DFT (r2SCAN) run on CsZnInCl6(11-20) surface (P312), 6.5 Å film finished: conduction band minimum below the vacuum level = 3.62 eV